{"compound": "Al₂O₃ on the cation-terminated In₀.₅Ga₀.₅As(001) surface", "system": "added F atom (bonded to 1 Ga at 1.79 Å; 0.5 Å into the amorphous Al2O3 from the interface) at a Ga dangling bond (backed by two As and one O) with added F (charge 0; 0.1 Å into the In0.5Ga0.5As from the interface) in a stack", "method": "HSE", "remark": "one small model of the interface; the alloy is an ordered stand-in", "intrinsic-atomic-orbital (IAO) charge of F (ground state) [e]": -0.55}
{"compound": "SiO₂/GaN (polar faces)", "system": "added F atom (bonded to 1 Si at 1.69 Å and 1 Ga at 2.06 Å with an angle of 120°; 1.0 Å into the amorphous SiO2 from the interface at the Ga face (0001) of GaN) at an O vacancy with added 2 F (charge 0; 0.9 Å into the amorphous SiO2 from the interface at the Ga face (0001) of GaN) in a stack", "method": "HSE", "remark": "one small model of the interface", "intrinsic-atomic-orbital (IAO) charge of F (ground state) [e]": -0.46}
{"compound": "bilayer of a-HfO₂ on top of a-InGaZn₄O₇", "system": "added F atom (bonded to 2 Zn at 2.07 to 2.10 Å and 1 In at 2.10 Å; 2.5 Å into the amorphous InGaZn4O7 from the interface) at an O vacancy with added 2 F (charge 0; 1.3 Å into the amorphous InGaZn4O7 from the interface) in a stack", "method": "HSE", "remark": "one small model of the interface", "intrinsic-atomic-orbital (IAO) charge of F (ground state) [e]": -0.65}
{"compound": "bilayer of a-HfO₂ on top of a-In₃GaZn₂O₈", "system": "added F atom (bonded to 2 In at 2.13 to 2.32 Å and 1 Ga at 2.17 Å; 2.8 Å into the amorphous In3GaZn2O8 from the interface) at an O vacancy with added F (charge +1; 2.8 Å into the amorphous In3GaZn2O8 from the interface) in a stack", "method": "HSE", "remark": "one small model of the interface", "intrinsic-atomic-orbital (IAO) charge of F (ground state) [e]": -0.49}